Calculated properties

r²SCAN run on zincblende GaAs in #216 finished: calculated Eg = 0.9 eV; vs experimental value: band gap 1.43 eV (sphalerite, at Γ)